DFT-PBE gives ordered Si0.5Ge0.5 (Iba2, No. 45) an average distance d_avg from Ge to the 4 nearest atoms of 2.464 angstrom.
DFT-PBE gives ordered Sn0.1Si0.4Ge0.5 (Cm, No. 8) an average distance d_avg from Ge to the 4 nearest atoms of 2.476 angstrom.
DFT-PBE predicts that SnGe2 (C2/m, No. 12) has an average distance d_avg from Ge to the 4 nearest atoms of 2.581 angstrom.
DFT-PBE gives GeSiN2O (P2_1, No. 4) an average distance d_avg from Ge to the 4 nearest atoms of 1.826 angstrom.
DFT-PBE gives Sn4GeCSi10 (Pm, No. 6) an average distance d_avg from Ge to the 4 nearest atoms of 2.539 angstrom and an average distance d_avg from C to the 4 nearest atoms of 2.217 angstrom.
DFT-PBEsol gives GeCSi3 (Cm, No. 8) an average distance d_avg from Ge to the 4 nearest atoms of 2.282 angstrom and an average distance d_avg from C to the 4 nearest atoms of 1.999 angstrom.
DFT-PBEsol predicts that Mg2GeSiN4 (Pc) has an average distance d_avg from Ge to the 4 nearest atoms of 1.865 angstrom.
DFT-PBEsol predicts that Ti2GeO6 (C2, No. 5) has an average distance d_avg from Ge to the 4 nearest atoms of 1.749 angstrom and an average distance d_avg from Ti to the 4 nearest atoms of 1.809 angstrom.
DFT-PBEsol predicts that Ti4SnGeO12 (C222, No. 21) has an average distance d_avg from Ge to the 4 nearest atoms of 1.747 angstrom.
DFT-PBEsol predicts that SnGe5Si10 (P1) has an average distance d_avg from Ge to the 4 nearest atoms of 2.427 angstrom.
DFT-PBE gives GeSi5 (C2/m, No. 12) an average distance d_avg from Ge to the 4 nearest atoms of 2.427 angstrom.
DFT-PBE gives SiGe2N4 (P2_1/m, No. 11) an average distance d_avg from Ge to the 4 nearest atoms of 1.851 angstrom and an average distance d_avg from Si to the 4 nearest atoms of 1.759 angstrom.
DFT-PBE predicts that Ge3Si3N8 (Pm) has an average distance d_avg from Ge to the 4 nearest atoms of 1.843 angstrom.
DFT-PBE predicts that HfZrGe2Si2N8 (Pm, No. 6) has an average distance d_avg from Ge to the 4 nearest atoms of 1.874 angstrom and an average distance d_avg from Zr to the 4 nearest atoms of 2.050 angstrom.
DFT-PBEsol gives ordered Sn0.5Ge0.5O2 (P2_1/m, No. 11) an average distance d_avg from Ge to the 4 nearest atoms of 1.911 angstrom.
DFT-PBEsol predicts that Y2Ge2O7 (C2/m, No. 12) has an average distance d_avg from Ge to the 4 nearest atoms of 1.757 angstrom.
DFT-PBE gives ScInGe2O7 (C2, No. 5) an average distance d_avg from Ge to the 4 nearest atoms of 1.772 angstrom.
DFT-PBEsol predicts that HfGeSi4N8 (Pm, No. 6) has an average distance d_avg from Ge to the 4 nearest atoms of 1.827 angstrom and an average distance d_avg from Hf to the 4 nearest atoms of 1.975 angstrom.
DFT (LDA) gives SiGe3N4O2 (P1, No. 1) an average distance d_avg from Ge to the 4 nearest atoms of 1.801 angstrom.
DFT-PBE gives Si8Ge7C (Pm) an average distance d_avg from Ge to the 4 nearest atoms of 2.413 angstrom and an average distance d_avg from C to the 4 nearest atoms of 2.122 angstrom.
DFT-PBE gives SnSi4Ge2C3 (Cm, No. 8) an average distance d_avg from Ge to the 4 nearest atoms of 2.364 angstrom and an average distance d_avg from C to the 4 nearest atoms of 2.044 angstrom.
DFT-r2SCAN predicts that ordered Sn0.125Ge0.125Si0.75 (Cm, No. 8) has an average distance d_avg from Ge to the 4 nearest atoms of 2.458 angstrom and an average distance d_avg from Sn to the 4 nearest atoms of 2.572 angstrom.
DFT-PBE predicts that SnGeSi2O8 (C2) has an average distance d_avg from Ge to the 4 nearest atoms of 1.757 angstrom and an average distance d_avg from Sn to the 4 nearest atoms of 1.956 angstrom.
DFT-PBEsol predicts that SnSi5Ge3C3 (Cm, No. 8) has an average distance d_avg from Ge to the 4 nearest atoms of 2.374 angstrom and an average distance d_avg from C to the 4 nearest atoms of 2.032 angstrom.